When RaRhF6 [R-3m] is calculated with HSE06, the calculated least direct gap is 2.23 eV. We ran r2SCAN+U on Sr2NiPuO6 [P21/c] and found that its mean Bader charge (Sr) is 1.63 e, its mean Bader charge (Ni) is 1.37 e, its mean Bader charge (Pu) is 2.56 e and its mean Bader charge (O) is -1.20 e. When Ba12Pt5Ag [C2/m] is calculated with r2SCAN+rVV10, the plasma frequency is 2.16 eV, the rms Fermi velocity is 3.95 ×10⁵ m/s, the resistivity times mean free path is 42.7 ×10⁻¹⁶ Ω m², the lowest plasma frequency is 1.96 eV, the highest plasma frequency is 2.51 eV and the resistivity times mean free path along best axis is 32.8 ×10⁻¹⁶ Ω m². When Sr2FeIr [R3m] is calculated with r2SCAN+rVV10, the bulk modulus is 31 GPa. When KTl2PbCl5 [Cmc21] is calculated with r2SCAN+rVV10, the calculated band gap is 3.17 eV. When Heusler Fe2VGa is calculated with r²SCAN, the mean Bader charge (Fe) is -0.34 e, the mean Bader charge (V) is 0.85 e and the mean Bader charge (Ga) is -0.18 e. When Ca2TaPt4Ga3 [P-4m2] is calculated with r²SCAN, the mean Bader basin volume (Ca) is 13.4 Å³, the mean Bader basin volume (Ta) is 16.1 Å³, the mean Bader basin volume (Pt) is 25.3 Å³ and the mean Bader basin volume (Ga) is 14.9 Å³. When ZrIr3Al2 [P4/mmm] is calculated with r²SCAN, the volume is 14.8 Å³ per atom.